First-principles data

crystal & symmetry & case & functional & remark & result \\
\hline
LiAlI$_4$ & I$\bar{4}$, tetragonal & - & r²SCAN & - & lowest optical phonon frequency at Γ (imaginary shown as negative) 31.11 cm⁻¹; direction-averaged optical dielectric constant 3.208; directionally averaged long-wavelength refractive index 1.791; linear birefringence (e-ray index minus o-ray index) 0.024 \\
BaPtZnIn & R3m, rhombohedral & uniaxial strain ε = +0.75% along [0001] & HSE & - & N(E) within ~0.2 eV of E$_F$ 0.443 states/eV per atom; Fermi-surface average of v$_F$ 5.360 10⁵ m/s \\
Hf$_3$ZrCN$_3$ & I4mm, tetragonal & - & r²SCAN & - & calculated bandgap 0.00 eV \\
InGaN2 & R-3m & at 6 GPa & r²SCAN & without LO-TO splitting & top zone-centre optical mode 615 cm⁻¹ \\
W$_5$Cu & P4/mmm, tetragonal & - & TM & - & N(E) within ~0.2 eV of E$_F$ 0.565 states/eV per atom \\
NaAlAsH & P6$_3$mc, hexagonal & - & HSE & - & calculated bandgap 2.77 eV \\
CaS$_3$ & Aea2, orthorhombic & biaxially strained by -0.75% in the (001) plane & GGA-PBEsol & without LO-TO splitting & top zone-centre optical mode 479 cm⁻¹ \\
Cs$_2$MgPbSe$_2$S$_2$ & C2, monoclinic & - & SevenNet-l3i5 (machine-learned potential) & - & heat of formation -0.87 eV atom⁻¹ \\